Simulation summary

Compound, Symmetry, Functional, Remark, Result
LuScS2F2, Imma, LDA+SOC, -, directionally averaged hole effective mass (harmonic mean) 0.455 mₑ
SnC₅Si₂, I4̄, TASK, -, directionally averaged hole effective mass (harmonic mean) 0.401 mₑ
AuCdAlTe3, Cm, HSE06, doubtful, directionally averaged hole effective mass (harmonic mean) 0.183 mₑ
ordered Ni₂Sn₀.₅Si₀.₅O₄, F4̄3m, PBEsol, doubtful, directionally averaged hole effective mass (harmonic mean) 1.888 mₑ
CsKPdCl₄, Pmmm, BEEF-vdW, doubtful, directionally averaged hole effective mass (harmonic mean) 4.140 mₑ
ordered Cs₀.₅Rb₁.₅NaP, P3m1, PBEsol, doubtful, directionally averaged hole effective mass (harmonic mean) 2.438 mₑ
CsSnAlF₆, P1, r2SCAN, doubtful, directionally averaged hole effective mass (harmonic mean) 2.154 mₑ; Hill shear modulus 12.51 GPa; Hill-averaged Young's modulus 31.96 GPa; Hill-averaged Poisson ratio 0.278; longitudinal acoustic velocity (polycrystalline average) 3.143 km/s
RbMg₄As₃, P4/mmm, PBEsol, -, directionally averaged hole effective mass (harmonic mean) 0.706 mₑ; Hill shear modulus 15.11 GPa; Hill-averaged Young's modulus 38.35 GPa; elastic modulus C11 80.40 GPa; elastic modulus C12 13.06 GPa
Ca₂CdO₃, Immm, r2SCAN+D3(BJ)-ATM, -, directionally averaged hole effective mass (harmonic mean) 1.568 mₑ
chalcopyrite LiGaSe₂, -, rev-vdW-DF2, -, directionally averaged hole effective mass (harmonic mean) 0.429 mₑ; maximum zone-centre vibrational frequency of the computational cell 350.9 cm⁻¹
BaAs₂B₂O₇, R32, PBEsol, -, directionally averaged hole effective mass (harmonic mean) 1.293 mₑ; Hill shear modulus 41.20 GPa; Hill-averaged Young's modulus 107.5 GPa; elastic modulus C11 208.0 GPa; elastic modulus C12 70.95 GPa
BaSiSe₃, C2/m, MGGAC, doubtful, directionally averaged hole effective mass (harmonic mean) 1.207 mₑ
Ba2SrPbTeS3, Pm, PBEsol, doubtful, directionally averaged hole effective mass (harmonic mean) 0.577 mₑ
CdPO₂Cl, P2₁/m, r2SCAN+D4, -, directionally averaged hole effective mass (harmonic mean) 1.254 mₑ
CuYGeS4, I-4, TASK, -, directionally averaged hole effective mass (harmonic mean) 3.038 mₑ
GaAl₂B₂As₅, R3m, PBEsol, doubtful: the gap is so narrow that the bands may be inverted, directionally averaged hole effective mass (harmonic mean) 0.203 mₑ
CdGe3I8, R-3m, r2SCAN+rVV10, doubtful, directionally averaged hole effective mass (harmonic mean) 1.078 mₑ
ordered ZnSe₀.₆₂₅Te₀.₃₇₅, P3m1, AK13, -, directionally averaged hole effective mass (harmonic mean) 0.441 mₑ
SrGe₂Cl₆, C2/m, rVV10, doubtful, directionally averaged hole effective mass (harmonic mean) 1.946 mₑ
In₃PAs₂, Imm2, mBJ, -, directionally averaged hole effective mass (harmonic mean) 0.167 mₑ
Rb2BaThTe4, P2/m, r2SCAN, -, directionally averaged hole effective mass (harmonic mean) 0.616 mₑ
LuSb₂O₄Cl, P4/mmm, mBJ, -, directionally averaged hole effective mass (harmonic mean) 0.904 mₑ
Ca2VI6, P-31m, r2SCAN+D3(BJ), doubtful, directionally averaged hole effective mass (harmonic mean) 3.045 mₑ
Cs4Mg2Zn2As3P, Fmm2, r2SCAN, -, directionally averaged hole effective mass (harmonic mean) 0.611 mₑ; Hill shear modulus 16.12 GPa; Hill-averaged Young's modulus 38.16 GPa; Hill-averaged Poisson ratio 0.183; longitudinal acoustic velocity (polycrystalline average) 3.021 km/s